Computed values

clean Si-Co-Si trilayer-terminated CoSi2(111), Cl atom (bonded to Si and Co of the surface) of reacted SiH2Cl2 (split into ClH2Si (on Co and Si) and Cl (on Co and Si)), θ = 0.91 nm⁻²
functional: r2SCAN on r2SCAN+rVV10 geometries
remark: other products may be lower
Bader charge of Cl (ground state): -0.66 e
Bader charge of Cl (with the core hole, counting its charge): -0.09 e
adsorbate's gain of Bader electrons with the core hole (which overstates the charge transfer): 0.48